Computed values

Crystal  Space group  Case  Theory  Remark  Result
monoclinic Lu4 S4 Te3  C2/m, no. 12  -  HSE06  -  median ħω of optical transitions 5.321 eV
orthorhombic Fr2 Ni3 S4 (110) surface  Fmmm, no. 69  10.1 Å film  HISS  -  calculated band gap 0.98 eV
monoclinic Al2 Pd1 Pt8 (001) surface  C2/m, no. 12  11.9 Å film  WC  -  E_vac − EF 4.85 eV
Co3PdNi6  P21/m  (010) surface, 7.0 Å film  HSE06  -  density of states within about 0.2 eV of the Fermi energy 0.196 states/eV per atom; spin polarization P close to the Fermi level 12.41 %; highest spin moment of any atom 2.310 μB
hexagonal Al3 Cu1 Si2 Y3  P-62m, no. 189  -  PET-OMAD-S (machine-learned potential)  -  G_VRH 54.86 GPa; E_VRH 136.0 GPa; C11 140.6 GPa; C12 59.81 GPa; C13 56.40 GPa; C33 158.6 GPa
orthorhombic Ca1 Ga6 Ni2 Pd2  Amm2, no. 38  -  HSE06  -  density of states within about 0.4 eV of the Fermi energy 0.300 states/eV per atom; excess enthalpy over a mechanical mixture of P-6m2 CaPd4Ga6 and P-6m2 CaNi4Ga6 -6.031 meV atom⁻¹
trigonal O1 Zr2 (11-20) surface  P-3m1, no. 164  4.9 Å film  MS-PBEl  -  E_vac − EF 2.95 eV
rhombohedral Ba1 Li2 Mg2 Si2 (10-10) surface  R-3m, no. 166  6.5 Å film  r²SCAN  doubtful: it includes the strain energy of another functional's geometry  surface energy per unit area 1.00 J m⁻²
monoclinic cobalt sulfoantimonide  P21/c, no. 14  -  PBEsol  doubtful: the average over energy may be far from the value at the Fermi level itself, and can even change the other way  density of states within about 0.4 eV of the Fermi energy 0.294 states/eV per atom
rhombohedral Cd1 Se7 Zn6  R3m, no. 160  neutral Se vacancy (VSe) (site 6 of 7), 42-atom cell, from the pure elements  LDA  doubtful: it includes the strain energy of another functional's geometry  formation energy E_f 3.86 eV
trigonal Au1 Mg1 P1 (11-20) surface  P3m1, no. 156  4.1 Å film  HISS+SOC  doubtful: this k-mesh is coarse for a metal  VBM depth below vacuum 5.67 eV
rhombohedral C3 Lu2 N6  R32, no. 155  -  r²SCAN  -  C44 28.03 GPa; isotropic Poisson ratio (VRH) 0.361; polycrystalline longitudinal sound velocity 5.184 km/s; vt (polycrystal) 2.414 km/s; Debye temperature derived from elastic moduli 326.4 K
orthorhombic Ba1 I1 Te1 (010) surface  Immm, no. 71  9.7 Å film  PBEsol  -  electron affinity (EA) 3.66 eV
copper(II) tetracyanidoborate  -  two-dimensional crystal  HSE06  -  lattice constant a 7.192 angstrom; b lattice parameter 13.31 angstrom; thickness d from the bottommost to the topmost atom 9.864 angstrom
melilite-type Sr2ZnGe2OS6  -  -  r²SCAN  -  bulk modulus B0 49 GPa
tetragonal Al2 Se4 Te1 (101) surface  I4/m, no. 87  9.7 Å film  r2SCAN+D4  -  electron affinity (EA) 4.11 eV